Calculated properties

Task: estimate the HSE result for Nb2MoO8 in Cmm2.
Answer: a 3.759 Å, unit-cell edge length b 20.48 Å, unit-cell edge length c 3.954 Å, mass per unit volume 4.471 g/cc and longest Nb bond length in the first coordination shell 2.208 Å